Calculated properties

[r2SCAN+rVV10] Rb2BaNpS4 (P2/m): electrons per atom (filled shells, Rb 4p) = 6.0, band centre from the valence band top (filled shells, Rb 4p) = -10.81 eV, electrons per atom (filled shells, Ba 5p) = 6.0, band centre from the valence band top (filled shells, Ba 5p) = -12.00 eV, electrons per atom (filled shells, Np 6d) = 2.3, electrons per atom (filled shells, Np 5f) = 3.9
[r2SCAN] YPt2Si (Pnma): elastic constant (C11) = 240 GPa, elastic constant (C12) = 130 GPa, elastic constant (C13) = 104 GPa, elastic constant (C22) = 337 GPa, elastic constant (C23) = 108 GPa, elastic constant (C33) = 194 GPa
[r2SCAN] Cs3Ag2HgF9 (P-3m1, No. 164): formation energy = -2.11 eV per atom
[r2SCAN+rVV10] Ag2ZrTe3 (P2_1/m, No. 11): mean Bader basin volume (Ag) = 20.8 Å³, mean Bader basin volume (Zr) = 15.4 Å³, mean Bader basin volume (Te) = 38.2 Å³
[r2SCAN] Zr2Mn3Ni (R-3m) (remark: metallic, and in good metals electrons carry most of the heat): bulk over shear modulus = 1.32, longitudinal sound speed = 5.58 km/s, transverse sound speed = 3.43 km/s, mean sound speed = 3.78 km/s, Debye temperature = 447 K, minimum lattice thermal conductivity = 1.1 W/(m K)
[r2SCAN+rVV10] ordered Y2Te2.5Se0.5 (C2/m, No. 12): permittivity at 633 nm (ε1) = 16, permittivity at 633 nm (ε2) = 3.8
[r2SCAN+rVV10] tin sesquiselenide (Sn2Se3) (Cc, No. 9): energy above hull = 125 meV/atom, cohesive energy = 3.34 eV/atom, density = 5.02 g/cm³, formation energy with spin-orbit coupling = -0.327 eV/atom
[r2SCAN] ScNiSb2 (P4/nmm, No. 129): field gradient Vzz (Sc) = -1.09 ×10²¹ V/m², field gradient's asymmetry (Sc) = 0.00, quadrupole coupling size (Sc) = 5.81 MHz, highest NQR line (Sc) = 1.24 MHz, field gradient Vzz (Ni) = 1.39 ×10²¹ V/m², field gradient's asymmetry (Ni) = 0.00
[r2SCAN+U] MgCoTeO6 (P-31c, No. 163): gap slope with pressure = -16.6 meV/GPa, theoretical gap slope with log volume = 2.14 eV, theoretical least direct gap slope with log volume = 2.16 eV, log moment slope with log volume = 1.02, hydrostatic bulk modulus = 129 GPa
[r2SCAN] CrRhIr3 (Cm, No. 8): sizes of spin moments (with spin-orbit coupling, Rh) = 0.15 μB, net spin moment (with spin-orbit coupling) = 0.11 μB per formula unit
[r2SCAN] Ag6GeO4(SeO4) (I41/amd): mean Bader basin volume (Ag) = 18.3 Å³, mean Bader basin volume (Ge) = 7.5 Å³, mean Bader basin volume (Se) = 8.1 Å³, mean Bader basin volume (O) = 13.0 Å³
[r2SCAN] K4GeO3(NH2)2 (P2_1/c, No. 14): shear modulus = 12.3 GPa, Young's modulus = 31.9 GPa, Poisson ratio = 0.30, density = 2.51 g/cm³, hydrostatic bulk modulus = 26.5 GPa, universal anisotropy index = 0.50
[r2SCAN] Mn3Sc3Se8 (R-3m, No. 166): theoretical least direct gap = 0.40 eV
[r2SCAN+rVV10] K4Ce3PuSe8 (R-3m): mean Bader basin volume (K) = 21.7 Å³, mean Bader basin volume (Ce) = 21.5 Å³, mean Bader basin volume (Pu) = 22.1 Å³, mean Bader basin volume (Se) = 40.0 Å³
[r2SCAN] Sc6Cu5 (Immm, No. 71): colour CIELAB (L*) = 71, colour CIELAB (a*) = 4, colour CIELAB (b*) = 10, colour CIELAB (C*) = 11
[r2SCAN+U] Mn3Cr3O8 (C2/m, No. 12): gap slope with pressure = 0.9 meV/GPa, theoretical gap slope with log volume = -0.16 eV, theoretical least direct gap slope with log volume = -0.20 eV, log moment slope with log volume = 0.20, hydrostatic bulk modulus = 181 GPa